First-principles data

compound & system & functional & length of the W–O bond to the leaving group [Å] & magnitude of the imaginary vibrational frequency [cm⁻¹] \\
\hline
the third transition state in the aqueous cleavage of the W-O bond of WO2(OH)-OWO2OH (a cluster model of WO3) by H2PO4⁻ & 3 further explicit waters, etchant at 1 mol/L, a path on which the metal first binds the new group; at this point: W-O breaks & B3LYP-D4/C-PCM & 2.877 & 59 \\